Calculated properties

Calculations on orthorhombic InSbSe$_{4}$ (Cmmm, No. 65) with GGA-PBEsol yield a unit-cell parameter a of 8.876 Å, a unit-cell parameter b of 9.158 Å, a cell length c of 4.059 Å, a ρ$_{calc}$ of 5.561 g/cc and a nearest-neighbor distance averaged over all atoms of 2.682 Å.
With GGA-PBEsol, we obtain for HgZn3S2Te2 (P3m1) (-1% biaxial strain in the (0001) plane) a unit-cell parameter a of 4.053 Å, a cell length c of 13.82 Å, a ρ$_{calc}$ of 6.046 g/cc, a nearest-neighbor distance averaged over all atoms of 2.448 Å, a shortest Hg–neighbor distance in the first coordination shell of 2.491 Å and a longest center-to-vertex distance in the Hg coordination polyhedron of 2.747 Å.
Calculations on PbSnSeTe (R3m) (at 1 GPa) with GGA-PBEsol yield a unit-cell parameter a of 4.352 Å, a cell length c of 21.30 Å, a ρ$_{calc}$ of 7.592 g/cc, a nearest-neighbor distance averaged over all atoms of 3.026 Å, a shortest Pb–neighbor distance in the first coordination shell of 3.056 Å and a longest center-to-vertex distance in the Pb coordination polyhedron of 3.173 Å.
Calculations on monoclinic Fe$_{5}$CoNi$_{4}$ (P2/m, No. 10) (under biaxial strain of +1% in the (001) plane) with GGA-PBEsol yield a unit-cell parameter a of 4.357 Å, a unit-cell parameter b of 2.485 Å, a cell length c of 10.18 Å, a ρ$_{calc}$ of 8.728 g/cc, a nearest-neighbor distance averaged over all atoms of 2.468 Å and a shortest Ni–neighbor distance in the first coordination shell of 2.468 Å.
With GGA-PBEsol, we obtain for rhombohedral aluminum carbide a unit-cell parameter a of 3.338 Å, a cell length c of 24.98 Å, a ρ$_{calc}$ of 2.975 g/cc and a nearest-neighbor distance averaged over all atoms of 1.965 Å. When Al4C3 (R-3m) is measured, a = 3.32, c = 24.95 Å (D7_1) and the density is 2.95 g/cm³ (hexagonal, 298 K).
With r²SCAN, we obtain for tetragonal BaPbSr$_{2}$Hf$_{4}$O$_{12}$ (I4/mmm, No. 139) (under biaxial strain of +1% in the (001) plane) a unit-cell parameter a of 5.889 Å, a cell length c of 16.42 Å, a ρ$_{calc}$ of 8.316 g/cc, a nearest-neighbor distance averaged over all atoms of 2.231 Å, a shortest O–neighbor distance in the first coordination shell of 2.036 Å and a longest center-to-vertex distance in the O coordination polyhedron of 2.082 Å.
Calculations on tetragonal Pb$_{3}$ZrTi$_{2}$O$_{9}$ (P4/mmm, No. 123) with r²SCAN yield a unit-cell parameter a of 4.035 Å, a cell length c of 11.98 Å, a ρ$_{calc}$ of 8.109 g/cc and a nearest-neighbor distance averaged over all atoms of 2.136 Å.
With PBE+D3(BJ), we obtain for Mo2 Re1 S8 W1 (P3m1) a unit-cell parameter a of 3.149 Å, a cell length c of 24.02 Å, a ρ$_{calc}$ of 6.586 g/cc and a nearest-neighbor distance averaged over all atoms of 2.400 Å.
With GGA-PBEsol, we obtain for monoclinic ordered PtNiSi$_{0.5}$Ge$_{1.5}$ (Pm, No. 6) (uniaxial strain ε = -0.5% along [001]) a unit-cell parameter a of 5.386 Å, a unit-cell parameter b of 3.574 Å, a cell length c of 5.954 Å, a ρ$_{calc}$ of 10.92 g/cc, a nearest-neighbor distance averaged over all atoms of 2.373 Å and a shortest Pt–neighbor distance in the first coordination shell of 2.409 Å.
With GGA-PBEsol, we obtain for monoclinic SnHfSiO$_{6}$ (P2, No. 3) (uniaxial strain ε = +1% along [010]) a unit-cell parameter a of 5.570 Å, a unit-cell parameter b of 6.373 Å, a cell length c of 5.690 Å, a ρ$_{calc}$ of 3.885 g/cc, a nearest-neighbor distance averaged over all atoms of 1.761 Å and a shortest Si–neighbor distance in the first coordination shell of 1.626 Å.
With GGA-PBEsol, we obtain for monoclinic NiAuIn$_{2}$ (P2/m, No. 10) (under biaxial strain of +0.75% in the (100) plane) a unit-cell parameter a of 5.524 Å, a unit-cell parameter b of 4.512 Å, a cell length c of 9.372 Å, a ρ$_{calc}$ of 10.35 g/cc, a nearest-neighbor distance averaged over all atoms of 2.665 Å and a shortest In–neighbor distance in the first coordination shell of 2.632 Å.
Calculations on scheelite-type silver perrhenate with r²SCAN yield a unit-cell parameter a of 5.359 Å, a cell length c of 11.57 Å, a ρ$_{calc}$ of 7.154 g/cc, a nearest-neighbor distance averaged over all atoms of 1.875 Å, a shortest Ag–neighbor distance in the first coordination shell of 2.499 Å and a longest center-to-vertex distance in the Ag coordination polyhedron of 2.609 Å. In experiments on it, a = 5.35 Å (scheelite type) and the density is 7.05 g/cm³ (298 K).
With GGA-PBEsol, we obtain for Sr6CN2Te (P4/mmm) (at 2 GPa) a unit-cell parameter a of 4.943 Å, a cell length c of 9.974 Å, a ρ$_{calc}$ of 4.724 g/cc, a nearest-neighbor distance averaged over all atoms of 2.670 Å, a shortest N–neighbor distance in the first coordination shell of 2.471 Å and a longest center-to-vertex distance in the N coordination polyhedron of 2.516 Å.
Calculations on monoclinic LaYSc$_{2}$O$_{6}$ (Cm, No. 8) (uniaxial strain ε = +2.25% along [100]) with r²SCAN yield a unit-cell parameter a of 13.77 Å, a unit-cell parameter b of 3.497 Å, a cell length c of 6.357 Å, a ρ$_{calc}$ of 5.089 g/cc, a nearest-neighbor distance averaged over all atoms of 2.104 Å and a shortest Y–neighbor distance in the first coordination shell of 2.224 Å.
With GGA-PBE, we obtain for monoclinic lanthanum lutetium oxide (C2/m, No. 12) (uniaxial strain ε = -0.75% along [010]) a unit-cell parameter a of 13.49 Å, a unit-cell parameter b of 3.812 Å, a cell length c of 6.465 Å, a ρ$_{calc}$ of 8.114 g/cc, a nearest-neighbor distance averaged over all atoms of 2.257 Å and a shortest Lu–neighbor distance in the first coordination shell of 2.103 Å.
Calculations on LaYTaNbO8 (P2) (+0.75% biaxial strain in the (001) plane) with GGA-PBEsol yield a unit-cell parameter a of 5.227 Å, a unit-cell parameter b of 5.589 Å, a cell length c of 5.344 Å, a ρ$_{calc}$ of 6.745 g/cc, a nearest-neighbor distance averaged over all atoms of 1.989 Å and a shortest La–neighbor distance in the first coordination shell of 2.387 Å.
Calculations on VMoN2 (P63/mmc) with GGA-PBE yield a unit-cell parameter a of 2.794 Å, a cell length c of 11.03 Å, a ρ$_{calc}$ of 7.789 g/cc and a nearest-neighbor distance averaged over all atoms of 2.094 Å.
With GGA-PBEsol, we obtain for Hf4WC5 (R-3m) a unit-cell parameter a of 3.212 Å, a cell length c of 39.41 Å, a ρ$_{calc}$ of 13.55 g/cc, a nearest-neighbor distance averaged over all atoms of 2.259 Å, a shortest C–neighbor distance in the first coordination shell of 2.208 Å and a longest center-to-vertex distance in the C coordination polyhedron of 2.299 Å.
Calculations on trigonal GaAlNP (P3m1, No. 156) (under biaxial strain of +1.6% in the (0001) plane) with GGA-PBE yield a unit-cell parameter a of 3.576 Å, a cell length c of 11.62 Å, a ρ$_{calc}$ of 3.658 g/cc, a nearest-neighbor distance averaged over all atoms of 2.073 Å, a shortest N–neighbor distance in the first coordination shell of 1.905 Å and a longest center-to-vertex distance in the N coordination polyhedron of 2.136 Å.
Calculations on monoclinic ordered Hf$_{0.75}$Zr$_{0.25}$Se$_{2}$ (C2/m, No. 12) (under biaxial strain of -1% in the (100) plane) with r2SCAN+D3(BJ) yield a unit-cell parameter a of 12.44 Å, a unit-cell parameter b of 7.436 Å, a cell length c of 6.435 Å, a ρ$_{calc}$ of 7.022 g/cc, a nearest-neighbor distance averaged over all atoms of 2.656 Å and a shortest Hf–neighbor distance in the first coordination shell of 2.654 Å.
Calculations on BaZrNi10 (P6/mmm) with GGA-PBE yield a unit-cell parameter a of 4.904 Å, a cell length c of 8.019 Å, a ρ$_{calc}$ of 8.106 g/cc, a nearest-neighbor distance averaged over all atoms of 2.490 Å, a shortest Ni–neighbor distance in the first coordination shell of 2.400 Å and a longest center-to-vertex distance in the Ni coordination polyhedron of 2.832 Å.
Calculations on monoclinic TiW$_{4}$ (C2/m, No. 12) (uniaxial strain ε = -0.75% along [010]) with GGA-PBE yield a unit-cell parameter a of 13.07 Å, a unit-cell parameter b of 4.454 Å, a cell length c of 2.783 Å, a ρ$_{calc}$ of 16.21 g/cc, a nearest-neighbor distance averaged over all atoms of 2.723 Å and a shortest Ti–neighbor distance in the first coordination shell of 2.747 Å.
With PBE+U, we obtain for orthorhombic Ba$_{2}$Y$_{2}$Fe$_{4}$O$_{11}$ (Cmmm, No. 65) a unit-cell parameter a of 7.986 Å, a unit-cell parameter b of 15.53 Å and a cell length c of 3.908 Å.
Calculations on rhombohedral zinc metastannate (R32, No. 155) with GGA-PBE yield a unit-cell parameter a of 5.346 Å, a cell length c of 14.42 Å, a ρ$_{calc}$ of 6.478 g/cc, a nearest-neighbor distance averaged over all atoms of 2.056 Å and a smallest separation between any tin atom and another atom of 2.061 Å.